Calculated properties

According to rev-vdW-DF2, the band of the symmetric C-H stretch of CH3 bonded to C (3 modes per cell) at the reacting site after the step O-H* + Hf(NEtMe)4 → O-Hf(NEtMe)3* + HNEtMe on hydroxylated (101) face of α-cristobalite SiO2 with 4.9 OH nm⁻² present as single silanols (supercell cross-section 1.6 nm²) (remark: the product may have lower forms) has a d_avg of the bonds involved in the stretching mode of 1.103 Å.
According to r²SCAN+rVV10, the band of the antisymmetric C-H stretch of CH3 bonded to Si (6 modes per cell) at the reacting site after the step O-H* + SiMe3(NMe2) → O-SiMe3* + HNMe2 on (2×1)-reconstructed Si(100) surface with each dimer capped by one OH and one H and all OH on the same side of the row (supercell cross-section 1.2 nm²) (remark: the product may have lower forms) has a d_avg of the bonds involved in the stretching mode of 1.094 Å and a longitudinal Cartesian force constant between the bonded atoms of 30.1 eV/Å².